Simulation summary

- monoclinic Al2LiNaO4 (space group Pc), (100) in-plane biaxial strain of +2%: WC conduction-band effective mass 0.44 m0